First-principles data

AM05 run on WMoSi4 (space group C2/m), (110) surface, 8.9 Å film (remark: doubtful: it includes the strain energy of another functional's geometry) finished: surface energy = 2.61 J/m²